Calculated properties

At the GGA-PBEsol level, Al2InGa3As2N4 in P1 shows a G_H of 66.83 GPa, a Hill-averaged Young's modulus of 171.1 GPa, a max. Γ phonon freq. (computed cell) of 684.3 cm⁻¹, a mixing enthalpy with respect to P31m Al₂InGa₃As₆ and P31m Al₂InGa₃N₆ of 150.8 meV/atom, an isotropic Poisson ratio (VRH) of 0.280 and a longitudinal wave speed c_L in a polycrystal of 6.312 km s⁻¹.